CdPtSr(100) surface [No. 62] by PBE → surface formation energy 0.72 J m⁻²
ZnAuAc [No. 194] by r2SCAN → volume per atom 25.4 Å³ per atom
KNa3Th2P4 [P-3m1], (0001) surface by r²SCAN+rVV10 → surface formation energy 0.47 J m⁻²
Ni4AuIn [F-43m] by PBE → volume per atom 13.5 Å³ per atom
CuZrSi2(111) surface [No. 129] by r2SCAN → r2SCAN molecular adsorption energy of NH3 -1.23 eV
FeHfSb [No. 216] by r2SCAN → calculated density 10.30 g/cc, energy above the convex hull of competing phases 82 meV atom⁻¹, cohesive energy E_c 4.86 eV atom⁻¹, total DOS at the Fermi energy 0.39 per eV per atom
NaSrMgAg [P4/nmm], (001) surface by RPBE → RPBE adsorption energy of N 0.28 eV
dilute Sn in Cu (230 °C) by VASP (PBE) → solute–vacancy pair binding energy (E_bind) 0.393 eV, ΔV_rel(solute) 11.8 Å^3, activation energy E_a of the impurity diffusion coefficient 1.51 eV, common logarithm of the diffusion constant of the solute in cm²/sec -17.16
KAs4O6I(0001) surface [No. 191] by band alignment in G0W0 (on r²SCAN's bands) → ionisation energy of the most stable surface (G₀W₀) 7.31 eV, G0W0 electron affinity 2.72 eV
As2O3 [No. 9] by DD-r²SCANH with spin-orbit coupling → DD-r2SCANH minimum direct gap minus fundamental gap 0.41 eV
cubic double perovskite WMgBa2O6(110) surface by r2SCAN → ionisation energy 5.74 eV
scheelite-type TcKO4 by HSE06 → computed band gap E_g 4.76 eV